First-principles data

Formula & Symmetry & Theory & Result \\
\hline
intermetallic LaScAg₂ & P4/mmm, no. 123 & r²SCAN & shear modulus 24.7 GPa; Young's modulus 66.1 GPa; Poisson ratio 0.34; density 7.12 g/cm³; hydrostatic bulk modulus 66.5 GPa; universal anisotropy index 0.61 \\
La₈Ga₂Ge (lanthanum gallium germanide) & C2/m, no. 12 & r²SCAN & resistivity times mean free path along worst axis 29.8 ×10⁻¹⁶ Ω m² \\